First-principles data

formula	space group	case	method	remark	result
TaTi	P4/mmm	3 + 3 superlattice	MS-B86bl	-	electronic density of states near the Fermi level (within about 0.4 eV) 1.754 states/eV per atom
americium(III) iodide	P63/m	-	v2-sregTM	doubtful	electronic density of states near the Fermi level (within about 0.4 eV) 1.460 states/eV per atom; spin polarisation in the vicinity of the Fermi level 95.24 %
Ca2Pd4SnGeSi2	P4mm	1/1 superlattice	rMS-RPBEl	-	electronic density of states near the Fermi level (within about 0.4 eV) 0.488 states/eV per atom
Fe2Co4AlGa	P4/mmm	1/1 superlattice	AM05	-	electronic density of states near the Fermi level (within about 0.4 eV) 0.489 states/eV per atom; spin polarisation in the vicinity of the Fermi level -10.15 %; largest local magnetic moment (spin contribution) 2.778 Bohr magnetons
PtAuNiGa	P4/mmm	2/2 superlattice	HSE06	doubtful	electronic density of states near the Fermi level (within about 0.4 eV) 0.426 states/eV per atom
ScCo2Ga2	I4/mmm	-	LDA	-	electronic density of states near the Fermi level (within about 0.4 eV) 0.823 states/eV per atom
NbMoN	P4/nmm	-	PBEsol	-	electronic density of states near the Fermi level (within about 0.4 eV) 0.314 states/eV per atom
NiAs-type aluminium arsenide	-	-	PBEsol	-	electronic density of states near the Fermi level (within about 0.4 eV) 0.238 states/eV per atom
Cu3Ni3Li2	R-3m	1/1 superlattice	SCAN+rVV10	-	electronic density of states near the Fermi level (within about 0.4 eV) 0.731 states/eV per atom
RhPt2Al2	Cmmm	-	revTPSS	-	electronic density of states near the Fermi level (within about 0.4 eV) 0.265 states/eV per atom
HfTiO	P2/m	1/1 superlattice	TPSS	-	electronic density of states near the Fermi level (within about 0.4 eV) 0.360 states/eV per atom
Cu6TiIn	Pmm2	1 + 1 superlattice	r2SCAN+SOC	-	electronic density of states near the Fermi level (within about 0.4 eV) 0.478 states/eV per atom
Zn2SiGeP4	Pc	2 + 2 superlattice	PBEsol	-	electronic density of states near the Fermi level (within about 0.4 eV) 0.152 states/eV per atom
Ni6SnSb	Fm-3m	1/1 superlattice	r2SCAN	-	electronic density of states near the Fermi level (within about 0.4 eV) 0.622 states/eV per atom
VRh3	Pm-3m	-	vdW-DF3-opt2	-	electronic density of states near the Fermi level (within about 0.4 eV) 0.771 states/eV per atom
TaVIr2	P4/mmm	2/2 superlattice	SOGGA	-	electronic density of states near the Fermi level (within about 0.4 eV) 0.917 states/eV per atom
Sc4RuCo	I422	-	HISS	-	electronic density of states near the Fermi level (within about 0.4 eV) 0.635 states/eV per atom
PdCd2Cu2Au2	Pmm2	1/1 superlattice	WC	-	electronic density of states near the Fermi level (within about 0.4 eV) 0.317 states/eV per atom
Nb2NiRu	Pmma	2 + 2 superlattice	PBEsol	-	electronic density of states near the Fermi level (within about 0.4 eV) 0.957 states/eV per atom
Ta3Rh	Pm-3n	-	r2SCAN+SOC	-	electronic density of states near the Fermi level (within about 0.4 eV) 0.599 states/eV per atom
CaUSi4	I-4m2	1 + 1 superlattice	optB86b-vdW	-	electronic density of states near the Fermi level (within about 0.4 eV) 1.157 states/eV per atom; spin polarisation in the vicinity of the Fermi level 36.40 %; largest local magnetic moment (spin contribution) 1.734 Bohr magnetons
Mg4ZnSiAl4	Pmmm	1 + 1 superlattice	MS0	doubtful	electronic density of states near the Fermi level (within about 0.4 eV) 0.357 states/eV per atom
CrFeCoRu	Pmm2	4/4 superlattice	r2SCAN	doubtful	electronic density of states near the Fermi level (within about 0.4 eV) 0.844 states/eV per atom; spin polarisation in the vicinity of the Fermi level -41.82 %; largest local magnetic moment (spin contribution) 3.011 Bohr magnetons
LaPtAuZn2	P4/nmm	-	PBEsol	-	electronic density of states near the Fermi level (within about 0.4 eV) 0.546 states/eV per atom
Pt3PdCoNiGe6	Pm	-	HSE12s	-	electronic density of states near the Fermi level (within about 0.4 eV) 0.140 states/eV per atom
TaNb2WGa2	P4mm	1/1 superlattice	PBEsol+SOC	-	electronic density of states near the Fermi level (within about 0.4 eV) 0.693 states/eV per atom
Hf4RuRh3	Amm2	-	r2SCAN+D3(BJ)	-	electronic density of states near the Fermi level (within about 0.4 eV) 0.402 states/eV per atom
A15 trimolybdenum silicide	-	-	OFR2	doubtful: the k-mesh, or the interpolation on it, may be too coarse	electronic density of states near the Fermi level (within about 0.4 eV) 0.486 states/eV per atom
HgAsP	I212121	-	r2SCAN	-	electronic density of states near the Fermi level (within about 0.4 eV) 0.113 states/eV per atom
Zr2FeZn	P4/mmm	-	MS1	-	electronic density of states near the Fermi level (within about 0.4 eV) 0.639 states/eV per atom; spin polarisation in the vicinity of the Fermi level 13.25 %; largest local magnetic moment (spin contribution) 1.461 Bohr magnetons
HfCrCu6	P4/mmm	1/1 superlattice	r2SCAN	-	electronic density of states near the Fermi level (within about 0.4 eV) 0.587 states/eV per atom; spin polarisation in the vicinity of the Fermi level -4.65 %; largest local magnetic moment (spin contribution) 3.801 Bohr magnetons
A15 Cr3Ge	-	-	HSE06	-	electronic density of states near the Fermi level (within about 0.4 eV) 0.514 states/eV per atom